HISS gives an O vacancy near the interface of orthorhombic Hf0.5Zr0.5O2(100) on amorphous SiO2 (within a-SiO2, 4.4 Å beyond interface 1, first shell of 2 Si) (remark: one site in one model; a metastable level in HSE06; not converged with the cell's size; the same calculation in HSE06 missed its lab check) a (+2/+1) charge transition level above the VBM of orthorhombic Hf0.5Zr0.5O2 of 4.89 eV.